DFT results

KNaTc2Cl12 (space group R-3m) was studied in PBEsol (remark: doubtful: the cell and its end members may not have kept one structure), where its ΔH_mix relative to KTcCl6 (R-3m) and NaTcCl6 (R-3m) equals -10.78 meV atom⁻¹.